{"compound": "VFeIrPt", "space_group": "Pmmm, No. 47", "system": "ruthenium substitutional on iron (Ru_Fe), sublattice concentration 1/8", "method": "MACE-MPA-0 (machine-learned potential)", "substitution energy [eV]": 0.0}
{"compound": "VFe₄AlSi₂", "space_group": "R3̄m, No. 166", "method": "HSE12s", "calculated E_gap [eV]": 1.2}
{"compound": "HfZrPd4In2", "space_group": "P-6m2", "system": "neutral Pd vacancy (next to 3 Hf, 3 In, 4 Pd and 1 Zr), 32-atom cell, from the pure elements", "method": "HSE06", "remark": "doubtful: it includes the strain energy of another functional's geometry", "E_form [eV]": 1.4}
{"compound": "NbPt₂Pd₆", "space_group": "C2/m, No. 12", "system": "(001) surface plane, 17.7 Å slab", "method": "HSE06", "near-Fermi-level density of states (DOS, window half-width ≈ 0.2 eV) [states/eV per atom]": 0.508}
{"compound": "Au₂Sn₃", "space_group": "P6₃/mmc, No. 194", "method": "LDA", "remark": "doubtful", "near-Fermi-level density of states (DOS, window half-width ≈ 0.4 eV) [states/eV per atom]": 0.400}
{"compound": "AgSnSiSe₄", "space_group": "C2, No. 5", "method": "PBEsol", "near-Fermi-level density of states (DOS, window half-width ≈ 0.4 eV) [states/eV per atom]": 0.353}
{"compound": "Cu₂CoSiO₅", "space_group": "C2/m, No. 12", "system": "iron substitutional on cobalt (Fe_Co), sublattice concentration 1/4", "method": "r2SCAN+rVV10", "remark": "doubtful: it includes the strain energy of another functional's geometry", "substitution energy [eV]": -0.4}
{"compound": "Ni₄Co₃In₃", "space_group": "P2/m, No. 10", "method": "HSE06", "near-Fermi-level density of states (DOS, window half-width ≈ 0.4 eV) [states/eV per atom]": 0.297, "degree of spin polarisation around EF [%]": -6.46, "maximum site-projected spin moment [μB]": 2.242}